Simulation summary

Compound & Symmetry & Case & Functional & Remark & Result \\
\hline
ZrSnTe4 & P-3m1, trigonal & - & PBEsol & - & D(E) averaged from about 0.4 eV below to about 0.4 eV above E_F 0.430 states/eV per atom \\
TaWN2 & Pmm2, orthorhombic & F at the N position (next to 4 Ta and 2 W), with 12.5% fluorine & PBEsol & - & D(E) averaged from about 0.4 eV below to about 0.4 eV above E_F 0.384 states/eV per atom \\
Sn2Si3C2Ge3 & Cm, monoclinic & Ga at the Sn position (4-fold site), substitution level 1/6 & LDA & - & D(E) averaged from about 0.4 eV below to about 0.4 eV above E_F 0.169 states/eV per atom \\
TiPtS2Se2 & P-3m1, trigonal & - & rev-vdW-DF2 & - & D(E) averaged from about 0.4 eV below to about 0.4 eV above E_F 0.224 states/eV per atom \\
Ta2NbAl9 & C2/m, monoclinic & neutral vacancy on the Al sublattice (site 2 of 4), 24-atom host supercell & MS2 & - & D(E) averaged from about 0.4 eV below to about 0.4 eV above E_F 0.366 states/eV per atom \\
Si3GeSn2 & P3m1, trigonal & neutral Ge antisite on the Si site (next to 3 Si and 1 Sn), 24-atom host supercell & PBEsol & doubtful & D(E) averaged from about 0.4 eV below to about 0.4 eV above E_F 0.233 states/eV per atom \\
Sn2GeSi & P3m1, trigonal & Ga at the Si position (next to 1 Ge and 3 Sn), substitution level 1/8 & r2SCAN & - & D(E) averaged from about 0.4 eV below to about 0.4 eV above E_F 0.127 states/eV per atom \\
Ti2Pt6Si7Ge & P1, triclinic & far configuration & PBE & - & D(E) averaged from about 0.4 eV below to about 0.4 eV above E_F 0.507 states/eV per atom; pair interaction energy (negative = attractive) -0.029 eV \\
Au2PbP2 & Cmcm, orthorhombic & neutral P antisite on the Au site (3-fold site), 30-atom host supercell & PBEsol & - & D(E) averaged from about 0.4 eV below to about 0.4 eV above E_F 0.316 states/eV per atom \\
TaNbN2 & C2, monoclinic & - & PBEsol & - & D(E) averaged from about 0.4 eV below to about 0.4 eV above E_F 0.131 states/eV per atom \\
ZrTi3NbN5 & I4mm, tetragonal & S at the N position (next to 1 Nb and 5 Ti), with 10% sulfur & revTPSS & - & D(E) averaged from about 0.4 eV below to about 0.4 eV above E_F 0.424 states/eV per atom \\
BaSr & Pm-3m, cubic & Na at the Ba position, substitution level 1/16 & r2SCAN & - & D(E) averaged from about 0.4 eV below to about 0.4 eV above E_F 1.428 states/eV per atom \\
HfZr2Ti2N5 & I4/mmm & Cl substituting for N (next to 1 Ti and 5 Zr), 20% Cl & AM05 & doubtful: the average over energy may be far from the value at the Fermi level itself, and can even change the other way & D(E) averaged from about 0.4 eV below to about 0.4 eV above E_F 0.389 states/eV per atom \\
hexagonal rhenium diboride & P6_3/mmc, hexagonal & S at the B position, substitution level 1/16 & LAK & - & D(E) averaged from about 0.4 eV below to about 0.4 eV above E_F 0.148 states/eV per atom \\
δ′-Ti2N & I41/amd & - & LDA & - & D(E) averaged from about 0.4 eV below to about 0.4 eV above E_F 0.496 states/eV per atom \\
Ti4GaC2Bi & P-6m2, hexagonal & - & PBE & - & D(E) averaged from about 0.4 eV below to about 0.4 eV above E_F 0.563 states/eV per atom \\
Sr4Ti2TaNbO12 & I4/mmm & - & PBEsol & - & D(E) averaged from about 0.4 eV below to about 0.4 eV above E_F 0.203 states/eV per atom \\
W3MoS4Te4 & Pm, monoclinic & neutral vacancy on the S sublattice (site 4 of 4), 24-atom host supercell & r²SCAN+rVV10 & - & D(E) averaged from about 0.4 eV below to about 0.4 eV above E_F 0.306 states/eV per atom \\
Zr4CN3 & Pm-3m & Pb substituting for Zr (next to 2 C and 4 N), 6.25% Pb & PBEsol & - & D(E) averaged from about 0.4 eV below to about 0.4 eV above E_F 0.308 states/eV per atom \\
Ni3InBi & P-6m2, hexagonal & neutral vacancy on the Bi sublattice, 30-atom host supercell & PBE & - & D(E) averaged from about 0.4 eV below to about 0.4 eV above E_F 0.883 states/eV per atom \\
SnGe & F-43m, cubic & In at the Sn position, with 12.5% indium & LDA & - & D(E) averaged from about 0.4 eV below to about 0.4 eV above E_F 0.172 states/eV per atom \\
Hf3Ti5Si8 & Pm, monoclinic & - & PBEsol & - & D(E) averaged from about 0.4 eV below to about 0.4 eV above E_F 0.365 states/eV per atom \\
ReRuB4 & P-6m2, hexagonal & neutral vacancy on the Re sublattice, 24-atom host supercell & r2SCAN & - & D(E) averaged from about 0.4 eV below to about 0.4 eV above E_F 0.302 states/eV per atom \\
Ni2AuSn & P4/mmm & Cd substituting for Sn, 1 in 8 & PBE & - & D(E) averaged from about 0.4 eV below to about 0.4 eV above E_F 0.573 states/eV per atom \\